Computed values

Cu5ZnO8 (F-43m) by r2SCAN -> elastic stiffness C11 259 GPa, elastic stiffness C12 151 GPa, elastic stiffness C44 78.4 GPa
kyawthuite (BiSbO4) (C2/c, No. 15) by r2SCAN -> elastic stiffness C11 250 GPa, elastic stiffness C12 63.1 GPa, elastic stiffness C13 90.2 GPa, elastic stiffness C22 191 GPa, elastic stiffness C23 86.1 GPa, elastic stiffness C33 220 GPa